Calculated properties

DFT (PBEsol) gives the band of the Sn-O stretch of O bonded to Ga, In and Sn (mixed with the In-O stretch of O bonded to Ga, In and Sn; Ga-O stretch of O bonded to Ga, In and Sn; one mode per cell) at the reacting site after the step O-SnMe3* + H2O → O-SnMe2(OH)* + CH4 (earlier: SnMe4 binds at O-H and loses Me as CH4) on InGaZnO4 (amorphous, surface OH: 6.9 nm⁻²) (supercell cross-section 1.2 nm²) (remark: not checked against measurements; one small patch, and a learned potential made the glass; another conformer than in r2SCAN+rVV10; the product may have lower forms; rough, from few k-points) an infrared intensity (per cell, summed over both in-plane directions) of 320 km/mol.
LAK on r2SCAN geometries gives an O atom (neighbours Ga at 1.82 Å (which has 4 O), Ga at 1.94 Å (4 O), Ga at 1.95 Å (4 O); 1.69 Å from the defect) at an O vacancy (charge +2; the missing O was bonded to 2 Ga and 1 Zn; nearest metals Ga at 1.9 Å, Ga at 2.1 Å, Zn at 2.5 Å, Ga at 3.4 Å and Ga at 3.5 Å) in gallium zinc oxide (amorphous, 2 Ga per 1 Zn) (remark: such values missed their lab check; a learned potential made the glass) a quadrupole coupling C_Q of ¹⁷O of 6.72 MHz and a field-gradient asymmetry η of 0.15.
binary-encounter-Bethe (BEB) theory on G0W0 levels//ωB97X-D3(BJ) gives gaseous GeH3(NMe2) (name: (dimethylamino)germane) (remark: not checked against measurements) an electron energy at the peak of the ionization cross section of 69 eV.
r2SCAN+rVV10 on rescaled r2SCAN geometries gives sulfur at an interstitial site (S(i)) in AuAl2 [Fm-3m, No. 225] (S on the Au site with the host atom pushed off it, p(S2) = 1 bar, assuming no compound formation) (remark: not checked against measurements; the lowest interstitial has a host atom off its site, which may take a high barrier to reach; in the undisturbed crystal it would dissolve less, bind to vacancies more strongly and perhaps move faster) a log10 of the solubility in S atoms per host atom (100 °C) of -16.5, a log10 of the solubility in S atoms per host atom (400 °C) of -11.0 and a log10 of the solubility in S atoms per host atom (800 °C) of -8.4.
B2GP-PLYP-D3(BJ)//ωB97X-D3(BJ) predicts that the gas-phase dissociative ionization e⁻ + AsH(NEt2)2 → AsH(NEt2)⁺ + NEt2 + 2 e⁻ (remark: not checked against measurements) has a thermochemical threshold energy at 0 K of 8.71 eV.
HSE06 on r2SCAN geometries gives an O atom (bonded to 4 In; 3.28 Å from the defect) at an O vacancy (charge 0; the missing O was bonded to 4 In; nearest metals In at 1.8 Å, In at 1.9 Å, In at 2.2 Å, In at 2.9 Å and In at 3.5 Å) in amorphous-phase In2O3 (remark: such values missed their lab check; a learned potential made the glass; it may ionize in a larger cell) a quadrupole coupling C_Q of ¹⁷O of 2.84 MHz.
HSE06 on r2SCAN+rVV10 geometries gives La-doped rocksalt Zn0.67Mg0.33O with La on 12.5% of cation sites and charge-compensating cation vacancies on 6.25% (fully relaxed Zn23Mg16La6O48 supercell, one special quasi-random structure) (remark: not checked against measurements) a highest filled level relative to the wurtzite phase's (aligned at the anions) of -0.03 eV and a lowest empty level relative to the wurtzite phase's (aligned at the anions) of 0.46 eV.
ωB97M-V//r2SCAN+rVV10 gives the ligand transfer F* + GeCl4 → Cl* + GeFCl3, which hands Cl to a top Al atom (originally bonded to 2 O and 2 F) on fluorinated α-Al2O3(0001) with 10.2 F/nm² (1.37 nm^2 surface supercell) (remark: not checked against measurements; the starting site has a lower form) an adsorption energy before reaction (negative if bound) of -0.47 eV, a reaction energy (from the separated reactants to the separated products) of 0.27 eV, a reaction energy (from the separated reactants to the adsorbed products, before desorption) of -0.47 eV and a desorption energy of the gaseous product of 0.74 eV.
ωB97M-V/SMD//B3LYP-D4 predicts that aqueous-phase rupture of the Hf–N linkage in Hf(OH)3-NH2, a molecular model of surface-oxidised hafnium nitride, by HF together with H3O⁺ (pathway with the new ligand coordinating to the metal first, 3 additional explicit waters, preformed etchant complex at 1 mol/L) (remark: this method missed its lab check; includes the metal's uptake of water; the metal may hold too few waters) has an electronic energy of the reactant complex relative to the separated reactants of -249.0 kJ/mol, an electronic energy of the first transition state relative to the separated reactants (Hf-F forms) of -219.6 kJ/mol, an electronic energy of the intermediate relative to the separated reactants (with the bond whole and a new group other than water on the metal) of -291.3 kJ/mol, an electronic energy of the second transition state relative to the separated reactants (Hf-N breaks) of -252.4 kJ/mol and an electronic energy of the product complex relative to the separated reactants of -295.4 kJ/mol.
hybrid DFT (HSE06) predicts that bromine substituting for sulfur (Br(S)) in ordered ZnSe0.25S0.75 [P-43m, No. 215] (ordered alloy) (remark: this method missed its lab check) has a highest stable charge of 1 e and a lowest stable charge of 0.00 e.
r2SCAN on HSE06 geometries predicts that the tantalum–yttrium complex (Ta(Hf)–Y(Hf)) in ordered Hf0.5Zr0.5O2 [Pc, No. 7] (polar orthorhombic phase, Hf and Zr in alternate (001) planes, charge +1, spin 1/2, about C1 symmetry, nucleus: O with 1 Hf at 2.03 Å, 1 Zr at 2.14 Å, 1 O at 2.33 Å and 1 Y at 2.42 Å, 2.33 Å from the atom with the most spin) (remark: a lower, rearranged state exists) has a quadrupole coupling eQVzz/h of ¹⁷O of -5.79 MHz and a net spin on the atom (in its Voronoi cell) of 0.368 electrons.
DFT (r2SCAN) gives an In atom (with a share of the trapped electrons; neighbours O at 2.08, 2.11 and 2.28 Å; nearest metal In at 2.82 Å; 3.17 Å from the defect) at interstitial H (charge -1; as a hydroxyl; nearest metals In at 2.6 Å, In at 2.7 Å, In at 3.2 Å, In at 3.2 Å and In at 3.4 Å) in indium zinc oxide (amorphous, 1 In per 1 Zn) (remark: such values missed their lab check, which had only other elements; a learned potential made the glass; it may ionize in a larger cell; metals trap two of the electrons, and in HSE06 such forms are almost never as stable as charge +1) a quadrupole coupling C_Q of ¹¹⁵In of 360 MHz and a field-gradient asymmetry η of 0.81.